DFT results

DFT (LDA) predicts that CuAgN2C2O2 (P-1) (remark: doubtful: it includes the strain energy of another functional's geometry) has an energy of mixing from AgNCO and CuNCO in the Cmcm structure of -3.089 meV/atom.